MgZn3S4 (space group I-42m); r2SCAN+rVV10; theoretical density 3.60 g/cc; ΔE vs. competing phases 24 meV/atom; E_coh per atom 3.52 eV/atom
ZnKSb (space group P63/mmc); r2SCAN+rVV10; theoretical density 4.12 g/cc; ΔE vs. competing phases -99 meV/atom; E_coh per atom 2.30 eV/atom
ErAlO3 (space group Pnma); r²SCAN; theoretical density 8.05 g/cc; ΔE vs. competing phases -2 meV/atom
HfCuGe2 (space group P4/nmm); r²SCAN; theoretical density 9.99 g/cc; ΔE vs. competing phases -5 meV/atom; E_coh per atom 4.94 eV/atom; DOS at the Fermi level 0.36 per eV per atom